Compound	Space group	Functional	Magnetic moment per atom [Bohr magnetons per atom]
In₂SeS	Pmn2₁	r²SCAN+rVV10	0.00
In4S3	Pnnm	r2SCAN	0.00
Na₂ScSbTe₄	P2/m	r²SCAN+rVV10	0.00
Ba₂GaVN₄	Cmc2₁	r2SCAN	0.00
Sc₂AsP	R-3m	LDA	0.00
ScGa₂RhO₆	P2₁/m	r2SCAN	0.00
LiAgGaAlO₄	Pc	HSE06	0.00
ScN	P63/mmc	r2SCAN	0.00